First-principles data

RPBE//rev-vdW-DF2 gives HfCl4/HfN(100) with mixed Hf/N termination (remark: the same calculation in rev-vdW-DF2 missed its lab check; the program warned about an electronic state) a chemisorption or physisorption energy (negative if bound) of -2.57 eV and a formation energy referenced to solid Hf and gas-phase HCl and H2 of -8.12 eV.
RPBE-D3//r2SCAN+rVV10 gives PCl3 on amorphous Al2O3 with 7.2 OH/nm² (molecularly adsorbed at 0.90 per nm²) (remark: not checked against measurements; one small patch, and a learned potential made the glass; the surface is metastable, as it has a lower form; at best metastable, as a reacted form is lower in r2SCAN+rVV10) an E_slab+ads − E_slab − E_ads,free of -0.66 eV.
r2SCAN+rVV10//rev-vdW-DF2 predicts that HI/RhAl(110) with mixed Al/Rh termination (remark: the same calculation in rev-vdW-DF2 missed its lab check; some starts fell apart, so it may be short-lived) has a chemisorption or physisorption energy (negative if bound) of -0.76 eV.
r2SCAN+rVV10//rev-vdW-DF2 gives the CH3NC(CH3)NCH2 adsorbate on Ir(111) (remark: the same calculation in rev-vdW-DF2 missed its lab check) a chemisorption or physisorption energy (negative if bound) of -3.77 eV and an E_form (ref. CH4(g), NH3(g), H2(g)) of 3.14 eV.
vdW-DF2 predicts that COS adsorbed on clean cubic TaN(100) (distorted) (molecularly adsorbed at 0.65 per nm²) (remark: the same calculation in r2SCAN+rVV10 missed its lab check; the clean slab has a lower form in this method; the thin slab distorts; the surface is metastable, as it has a lower form; a bond of the surface opens) has an E_slab+ads − E_slab − E_ads,free of -2.08 eV.
ωB97M-V//r2SCAN+rVV10 predicts that EtOH adsorbed on a free monolayer of WSe2 (molecularly adsorbed at 0.66 per nm²) (remark: not checked against measurements) has an E_slab+ads − E_slab − E_ads,free of -0.33 eV.
RPBE//rev-vdW-DF2 predicts that CO adsorbed on Al/Ni-terminated NiAl(110) precovered with 4.3 CO per nm² (in-plane cell area 0.94 nm²) (remark: the same calculation in rev-vdW-DF2 missed its lab check on clean surfaces) has a chemisorption or physisorption energy (negative if bound) of -0.80 eV and a change in E_ads with respect to the pristine surface (positive = less strongly bound) of 0.12 eV.
CCSD(T)-corrected RPA+rSE//r2SCAN+rVV10 predicts that atomic O adsorbed on α-quartz SiO2(0001) with 9.7 geminal silanols per nm² (adsorbate density 0.70 nm^-2) (remark: not checked against measurements; at best metastable, as a reacted form is lower in r2SCAN+rVV10; a bond of the surface opens) has an E_slab+ads − E_slab − E_ads,free of -0.94 eV.